DFT results

Formula  Symmetry  Theory  Remark  Energy of formation [eV/atom]
Rb5CuAs2  R-3m  LDA  doubtful: it includes the strain energy of another functional's geometry  -0.31